Calculated properties

Fe6PtPd (Cm) by optPBE-vdW -> N(E) within ~0.4 eV of E_F 1.231 states/eV per atom, spin polarisation in the vicinity of the Fermi level -35.25 %, highest spin magnetic moment among all atomic sites 2.604 μB
monoclinic Ba4TeSI2 (P2/m, #10) by vdW-DF3-opt2 -> N(E) within ~0.4 eV of E_F 0.496 states/eV per atom
monoclinic Sc6Zr3SO2 (C2/m, #12) by AM05 -> N(E) within ~0.4 eV of E_F 0.970 states/eV per atom
Ti3Bi2Sb (Cmcm) by PBEsol -> N(E) within ~0.4 eV of E_F 0.730 states/eV per atom, G_H 55.99 GPa, Young's modulus (Voigt–Reuss–Hill average) 140.9 GPa, Hill-averaged Poisson ratio 0.258, polycrystalline P-wave velocity 4.351 km/s, isotropic aggregate V_S 2.486 km/s